DFT results

formula & space group & system & method & result \\
\hline
CdZnTe$_{2}$ (cadmium zinc telluride) & P3m1, #156 & (0001) biaxial strain, ε$_{∥}$ = +3%, ε$_{⊥}$ = 0 & bond-order (force field) & energy difference ΔE with respect to the unstrained lattice 17.77 meV/atom; average in-plane stress (σ$_{xx}$ + σ$_{yy}$)/2 (tensile > 0) 2.858 GPa \\
Al$_{2}$PAs & P3m1, #156 & -1.5% biaxial strain parallel to (11$\bar{2}$0) & SevenNet-0 (machine-learned potential) & energy difference ΔE with respect to the unstrained lattice 4.167 meV/atom; average in-plane stress (σ$_{xx}$ + σ$_{yy}$)/2 (tensile > 0) -1.993 GPa \\
MoReS$_{2}$Te$_{2}$ & - & nanosheet, uniaxially strained by +2.4% along a shortest lattice vector & PET-OMAD-S (machine-learned potential) & energy difference ΔE with respect to the unstrained lattice 4.369 meV/atom; uniaxial membrane stress (negative in compression) 1.855 N/m \\
wurtzite AlN & P63mc & -2.4% biaxial strain in the (0001) plane, other dimensions held & DFT-LDA & energy difference ΔE with respect to the unstrained lattice 22.34 meV/atom; average in-plane stress (σ$_{xx}$ + σ$_{yy}$)/2 (tensile > 0) -14.50 GPa \\
monoclinic magnesium tungstate & - & +0.8% biaxial strain parallel to (100) & PET-OMat-S+D3(BJ) (machine-learned potential) & energy difference ΔE with respect to the unstrained lattice 1.118 meV/atom; average in-plane stress (σ$_{xx}$ + σ$_{yy}$)/2 (tensile > 0) 1.982 GPa \\
HfTiS$_{4}$ (hafnium titanium sulfide) & P$\bar{3}$m1, #164 & -2% biaxial strain parallel to (0001) & DFT-LDA & energy difference ΔE with respect to the unstrained lattice 9.082 meV/atom; average in-plane stress (σ$_{xx}$ + σ$_{yy}$)/2 (tensile > 0) -3.584 GPa \\
LuScTa2O8 & C2 & -1% biaxial strain in the (001) plane & MACE-MPA-0 (machine-learned potential) & energy difference ΔE with respect to the unstrained lattice 1.770 meV/atom; average in-plane stress (σ$_{xx}$ + σ$_{yy}$)/2 (tensile > 0) -2.453 GPa \\
HfTa$_{3}$O$_{8}$ (hafnium tantalum oxide) & Pmmm, #47 & uniaxial [010] strain of -4.5% & PET-MAD-S 1.6 (machine-learned potential) & energy difference ΔE with respect to the unstrained lattice 31.18 meV/atom; uniaxial normal stress (compression negative) -19.52 GPa \\
molybdenum diselenide & - & nanosheet, ε$_{biax}$ = -3% in plane & DFT (PBEsol) & energy difference ΔE with respect to the unstrained lattice 27.52 meV/atom; mean normal membrane stress (tension positive) -4.904 N/m \\
ScGaN2 & P4/mmm & +1% biaxial strain in the (100) plane, other dimensions held & DFT (PBE) & energy difference ΔE with respect to the unstrained lattice 3.039 meV/atom; average in-plane stress (σ$_{xx}$ + σ$_{yy}$)/2 (tensile > 0) 4.588 GPa \\
CuInSTe & I2$_{1}$2$_{1}$2$_{1}$, #24 & shear strain of +2.4% between the [100] and [010] directions & AM05 & energy difference ΔE with respect to the unstrained lattice 1.481 meV/atom; shear stress 0.783 GPa \\
intermetallic NiCuAl$_{2}$ & P4/mmm, #123 & +2% biaxial strain parallel to (001) & MACE-MPA-0 (machine-learned potential) & energy difference ΔE with respect to the unstrained lattice 2.690 meV/atom; average in-plane stress (σ$_{xx}$ + σ$_{yy}$)/2 (tensile > 0) 1.797 GPa \\
Mg$_{3}$Al$_{2}$N$_{4}$ (magnesium aluminum nitride) & C2/c, #15 & -1.5% biaxial strain parallel to (010) & DFT (PBEsol) & energy difference ΔE with respect to the unstrained lattice 2.340 meV/atom; average in-plane stress (σ$_{xx}$ + σ$_{yy}$)/2 (tensile > 0) -2.248 GPa \\
YScIn$_{2}$N$_{4}$ (yttrium scandium indium nitride) & Pmmm, #47 & uniaxial [001] strain of +1% & DFT (PBEsol) & energy difference ΔE with respect to the unstrained lattice 1.076 meV/atom; uniaxial normal stress (compression negative) 2.891 GPa \\
MgTiGeO$_{5}$ & Amm2, #38 & +3% biaxial strain parallel to (100) & PET-OMat-S (machine-learned potential) & energy difference ΔE with respect to the unstrained lattice 19.57 meV/atom; average in-plane stress (σ$_{xx}$ + σ$_{yy}$)/2 (tensile > 0) 8.755 GPa \\
HFeSe$_{2}$ & Pnnm, #58 & +0.8% biaxial strain parallel to (001) & PET-OMat-S (machine-learned potential) & energy difference ΔE with respect to the unstrained lattice 1.244 meV/atom; average in-plane stress (σ$_{xx}$ + σ$_{yy}$)/2 (tensile > 0) 1.712 GPa \\
HfZr2TiO8 & P2/m & +1% biaxial strain in the (001) plane & r2SCAN meta-GGA & energy difference ΔE with respect to the unstrained lattice 2.340 meV/atom; average in-plane stress (σ$_{xx}$ + σ$_{yy}$)/2 (tensile > 0) 3.079 GPa \\
indium monosulfide & - & nanosheet, uniaxial strain of +1.5% in the sheet plane, transverse to the shortest primitive vector & MACE-MPA-0 (machine-learned potential) & energy difference ΔE with respect to the unstrained lattice 1.393 meV/atom; uniaxial membrane stress (negative in compression) 0.878 N/m \\
intermetallic TaNbMo$_{2}$Al$_{12}$ & Pmmm, #47 & uniaxial [100] strain of -3.6% & MACE-MPA-0 (machine-learned potential) & energy difference ΔE with respect to the unstrained lattice 7.557 meV/atom; uniaxial normal stress (compression negative) -4.303 GPa \\
Mg$_{2}$ZnO$_{3}$ (magnesium zinc oxide) & P$\bar{3}$m1, #164 & +1.2% biaxial strain parallel to (0001) & r2SCAN meta-GGA & energy difference ΔE with respect to the unstrained lattice 3.317 meV/atom; average in-plane stress (σ$_{xx}$ + σ$_{yy}$)/2 (tensile > 0) 4.563 GPa \\
InGaAs2 & P3m1 & -0.75% biaxial strain in the (11-20) plane & PET-MAD-S 1.6 (machine-learned potential) & energy difference ΔE with respect to the unstrained lattice 1.049 meV/atom; average in-plane stress (σ$_{xx}$ + σ$_{yy}$)/2 (tensile > 0) -0.897 GPa \\
MgZnGeO$_{4}$ & Imma, #74 & uniaxial [100] strain of +1% & MACE-MPA-0 (machine-learned potential) & energy difference ΔE with respect to the unstrained lattice 0.663 meV/atom; uniaxial normal stress (compression negative) 1.922 GPa \\
GeSiO4 & P21 & +0.8% biaxial strain in the (001) plane & MACE-MPA-0 (machine-learned potential) & energy difference ΔE with respect to the unstrained lattice 0.320 meV/atom; average in-plane stress (σ$_{xx}$ + σ$_{yy}$)/2 (tensile > 0) 0.396 GPa \\
Cd$_{2}$Sn$_{2}$SSe$_{3}$ & R3m, #160 & +2% biaxial strain parallel to (10$\bar{1}$0) & DFT-LDA & energy difference ΔE with respect to the unstrained lattice 4.839 meV/atom; average in-plane stress (σ$_{xx}$ + σ$_{yy}$)/2 (tensile > 0) 1.778 GPa \\